First-principles data

Within rev-vdW-DF2, CpCo(CO)₂ adsorbed on clean Pd(111) (not dissociated, surface concentration 0.95E14 cm-2) (remark: the same calculation in r2SCAN+rVV10 missed its lab check) is found to have an adsorption energy (negative if bound) of -2.51 eV.
Within ωB97M-V//r²SCAN+rVV10, RuCp2 adsorbed on Si(100)-(2×1), with one Br on each dimer atom (coverage 0.85 per nm², intact) (remark: not checked against measurements) is found to have an adsorption energy (negative if bound) of -0.69 eV.
SiH₃CH₃ on I-covered, Si-terminated TiSi₂(111) (C54 phase, I coverage 5.9 nm⁻²) (1.36 nm² surface supercell) was studied in optB88-vdW//rev-vdW-DF2 (remark: the same calculation in rev-vdW-DF2 missed its lab check on clean surfaces; the layer has a lower arrangement that the search missed), where its adsorption energy (negative if bound) equals -0.44 eV.
Within rev-vdW-DF2//r²SCAN+rVV10, MeOH adsorbed on hydroxylated MgO(111), with 13.1 bridging OH per nm² (coverage 1.09 per nm², intact) (remark: not checked against measurements) is found to have an adsorption energy (negative if bound) of -0.53 eV.
SiH(CH₃)₃ on Mo(110) with 5.3 preadsorbed I atoms per nm² (1.12 nm² surface supercell) was studied in r²SCAN+rVV10//rev-vdW-DF2 (remark: the same calculation in rev-vdW-DF2 missed its lab check on clean surfaces), where its adsorption energy (negative if bound) equals -0.36 eV.
hexafluorobutadiene adsorbed on hydroxylated wurtzite ZnO(0001), with 5.6 bridging OH per nm² (not dissociated, surface concentration 0.92E14 cm-2) was studied in ωB97M-V//r²SCAN+rVV10 (remark: not checked against measurements; the slab has an unscreened polarization field; a bond of the surface opens), where its adsorption energy (negative if bound) equals -2.59 eV.
RhF₆(ads) on NH-precovered Rh(111) with a NH areal density of 6.0 × 10^14 cm⁻² (1.01 nm² surface supercell) was studied in rev-vdW-DF2 (remark: this method missed its lab check on clean surfaces; the layer rearranges into a higher form than its reference, and a lower one may exist), where its adsorption energy (negative if bound) equals -4.77 eV and its change in adsorption energy from the clean surface (positive if weaker) equals -0.69 eV.
cyclohexa-1,3-diene on Ru(0001) bearing 2.9 preadsorbed CH₂CHCH₂ per square nanometre (1.02 nm² cell, chd: 1,3-cyclohexadiene) was studied in optB88-vdW//rev-vdW-DF2 (remark: the same calculation in rev-vdW-DF2 missed its lab check on clean surfaces), where its adsorption energy (negative if bound) equals -1.57 eV and its change in adsorption energy from the clean surface (positive if weaker) equals 0.72 eV.
Within rev-vdW-DF2, Ru(dmbd)(CO)3 adsorbed on Al-terminated RuAl(100) precovered with 1.2 dmbd per nm² (1.61 nm² cell, dmbd: 2,3-dimethylbutadiene) (remark: this method missed its lab check on clean surfaces) is found to have an adsorption energy (negative if bound) of -1.29 eV.
O₂ on Ir(211) with 9.1 preadsorbed O atoms per nm² (1.09 nm² surface supercell) was studied in RPBE//rev-vdW-DF2 (remark: the same calculation in rev-vdW-DF2 missed its lab check on clean surfaces; the layer rearranges into a higher form than its reference, and a lower one may exist; the layer has a lower arrangement that the search missed; the search may have missed a lower arrangement of the layer), where its adsorption energy (negative if bound) equals -0.06 eV.
acetylacetone (enol) adsorbed on AlN(10-10), with one OH on each top Al and one H on each top N (coverage 1.08 per nm², intact) was studied in ωB97M-V//r²SCAN+rVV10 (remark: not checked against measurements; the surface is metastable, as it has a lower form), where its adsorption energy (negative if bound) equals -0.70 eV.
Within RPBE-D3//r²SCAN+rVV10, COS adsorbed on bare monoclinic ZrO2(-111) (coverage 0.75 per nm², intact) (remark: not checked against measurements) is found to have an adsorption energy (negative if bound) of -0.63 eV.
Within r²SCAN+rVV10, RuCp2 adsorbed on 4H-SiC(000-1), with one H on each top C atom (not dissociated, surface concentration 1.02E14 cm-2) (remark: not checked against measurements) is found to have an adsorption energy (negative if bound) of -0.47 eV.
SiH₂I₂ on Si-terminated tetragonal WSi₂(112) with 5.6 preadsorbed I atoms per nm² (1.24 nm² surface supercell) was studied in optB88-vdW//rev-vdW-DF2 (remark: the same calculation in rev-vdW-DF2 missed its lab check on clean surfaces; the surface itself rearranges; the layer has a lower arrangement that the search missed; may include a further rebuilding of the surface), where its adsorption energy (negative if bound) equals -0.64 eV and its change in adsorption energy from the clean surface (positive if weaker) equals 0.06 eV.
Co(CH₂CHCH₂)(CO)₃ on CH₃-covered, Si-terminated CoSi₂(111) (CH₃ coverage 5.4 nm⁻²) (1.49 nm² surface supercell) was studied in RPBE//rev-vdW-DF2 (remark: the same calculation in rev-vdW-DF2 missed its lab check on clean surfaces; the surface itself rearranges), where its adsorption energy (negative if bound) equals 0.33 eV.
Si₂H₆ adsorbed on a silicon-terminated NbSi₂(10-12) slab precovered with 16.9 niobium atoms per nm² (1.53 nm² surface supercell) was studied in RPBE//rev-vdW-DF2 (remark: the same calculation in rev-vdW-DF2 missed its lab check on clean surfaces; the surface itself rearranges; the layer rearranges into a lower form than its reference; an adsorbed state may be short-lived; it may split as it lands; the layer has a lower arrangement that the search missed; the layer is metastable), where its adsorption energy (negative if bound) equals -2.04 eV.
Within RPBE-D3//r²SCAN+rVV10, hydroxylated α-Al₂O₃(0001) with 5.1 terminal OH and 5.1 bridging OH per nm², with PH₃ adsorbed (not dissociated, surface concentration 0.73E14 cm-2) (remark: not checked against measurements) is found to have an adsorption energy (negative if bound) of -0.34 eV.
HCOOH adsorbed on freestanding monolayer h-BN (not dissociated, surface concentration 0.74E14 cm-2) was studied in RPBE-D3//r²SCAN+rVV10 (remark: not checked against measurements), where its adsorption energy (negative if bound) equals -0.25 eV.
RuO₄/hydroxylated bixbyite In₂O₃(111), bridging OH density 3.4 nm⁻² (not dissociated, surface concentration 0.56E14 cm-2) was studied in HSE06-D3//r²SCAN+rVV10 (remark: not checked against measurements), where its adsorption energy (negative if bound) equals -0.94 eV.
InMe3 adsorbed on bare anatase TiO2(001) (not dissociated, surface concentration 0.78E14 cm-2) was studied in rev-vdW-DF2//r²SCAN+rVV10 (remark: not checked against measurements; partly dissociated, with a bond stretched by over 18%; the real surface's reconstruction is left out; the surface is metastable, as it has a lower form; at best metastable, as a reacted form is lower in r2SCAN+rVV10; a bond of the surface opens), where its adsorption energy (negative if bound) equals -1.55 eV.
atomic I adsorbed on Si-terminated PtSi(011) (axes b < a < c) precovered with 5.1 F per nm² (1.58 nm² cell) was studied in optB88-vdW//rev-vdW-DF2 (remark: the same calculation in rev-vdW-DF2 missed its lab check on clean surfaces), where its adsorption energy (negative if bound) equals -1.77 eV and its change in adsorption energy from the clean surface (positive if weaker) equals 0.95 eV.
HI adsorbed on Si/Ti-terminated Ti5Si3(0001) was studied in RPBE//rev-vdW-DF2 (remark: the same calculation in rev-vdW-DF2 missed its lab check; the program warned about an electronic state; some starts fell apart, so it may be short-lived), where its adsorption energy (negative if bound) equals -0.24 eV.
cyclo[C(CCH2)CHCHCHCH] adsorbed on Ru/Si-terminated CsCl-type RuSi(110) precovered with 14.4 Si per nm² (0.97 nm² surface supercell) was studied in RPBE//rev-vdW-DF2 (remark: the same calculation in rev-vdW-DF2 missed its lab check on clean surfaces), where its adsorption energy (negative if bound) equals -0.80 eV and its change in adsorption energy from the clean surface (positive if weaker) equals -0.18 eV.
Within RPBE-D3//r²SCAN+rVV10, SiHMe3 adsorbed on bare In0.5Ga0.5As(110) (not dissociated, surface concentration 0.69E14 cm-2) (remark: the same calculation in r2SCAN+rVV10 missed its lab check; the alloy is an ordered stand-in) is found to have an adsorption energy (negative if bound) of -0.55 eV.